the (32-51) TB in hcp-Zr was studied in r2SCAN, where its shortest Zr–Zr interatomic distance equals 2.80 angstrom.